r²SCAN+rVV10 run on cubic SnNiCuAg (space group #216) finished: mean density of states in a window of roughly ±0.2 eV centred on EF = 0.390 states/eV per atom, average Fermi velocity = 8.590 10⁵ m/s